{"compound": "FeB-type ThSi", "method": "rVV10", "ΔHf [eV atom⁻¹]": -0.62, "measured": "formation enthalpy = -128 kJ/mol, or -0.6633 eV/atom (orthorhombic, 298 K)"}
{"compound": "rutile-type OsO2", "method": "rVV10", "net magnetization [μB/atom]": 0.00}